r2SCAN for the defects, against the other code's G0W0 band edges gives Ba3Sc2O6 [I4/mmm, No. 139] a p-type pinning energy E_pin(p) − E_VBM(G₀W₀) of 0.65 eV and an n-type dopability limit E_C − E_F (E_C from one-shot GW) of -0.03 eV.
r²SCAN predicts that NiFeS4 [P2_1/c, No. 14] has a shear elastic modulus of 101 GPa and a modulus of elasticity in tension of 235 GPa.
r²SCAN gives the (10-11) surface of HfBeSi [P63/mmc] a γ_surf of 2.4 J m⁻².
r²SCAN gives LaIr2P [Cmcm, No. 63] a shear elastic modulus of 79 GPa and a modulus of elasticity in tension of 206 GPa.
an optimally tuned hybrid (PBE-based) predicts that NaLi2PS4 [I-42m, No. 121] has a min. direct gap minus E_g (optimally tuned hybrid DFT) of 0.00 eV, an optimally tuned short-range exact-exchange fraction of 35.1 % and a WF spread Ω for the orbital used to tune the hybrid of 3.27 Å².
r²SCAN predicts that a neutral Ir-site vacancy in Ca2Ir [Fm-3m, No. 225] has a change in total cell magnetization due to one vacancy of 0.00 μ_B.
r2SCAN+rVV10 predicts that Y3SiS2 [Immm] has a calculated density of 4.44 g/cm^3, a formation energy ΔE_cp relative to the most competing phases of -4 meV/atom, an E_coh of 5.91 eV atom⁻¹ and an electronic density of states at the Fermi level N(E_F) of 0.26 per eV per atom.
the study of a defect (r2SCAN, against HSE06's band edges) gives Fe on Ni's site in Mg2Ni3O8 [C2/m] a defect formation energy at mid-gap under the most favorable growth conditions of -0.07 eV.
r²SCAN gives the (120) facet of AgMg2AlSe4 [Pmn2_1, No. 31] a γ_surf of 0.4 J m⁻².
HSE06, with the vacuum from r2SCAN+rVV10 gives the (11-1) facet of AgBiW2O8 [C2/m, No. 12] an ionisation potential at the HSE06 level of 7.18 eV and an electron affinity χ calculated with HSE06 of 3.32 eV.
r2SCANh gives CdIn2GeN4 [I-42m] a volume per atom of 14 Å3/atom.
r²SCAN predicts that Fe6CoSi [R3m, No. 160] has a calculated density of 7.72 g/cm^3, a formation energy ΔE_cp relative to the most competing phases of 14 meV/atom, an E_coh of 4.84 eV atom⁻¹ and an electronic density of states at the Fermi level N(E_F) of 0.56 per eV per atom.